Within DFT-PBE, the (110) surface of MnCrGe2 in Fm-3m (8.2 Å film) is found to have a density of states N(E) averaged over approximately E_F ± 0.2 eV of 0.630 states/eV per atom, a spin polarization ratio near the Fermi energy of -20.46 % and a largest atomic spin magnetic moment of 2.953 μB.

Re3N in P-6m2 was studied in DFT (LDA), where its density of states N(E) averaged over approximately E_F ± 0.2 eV equals 0.442 states/eV per atom and its average Fermi velocity equals 6.049 10⁵ m/s.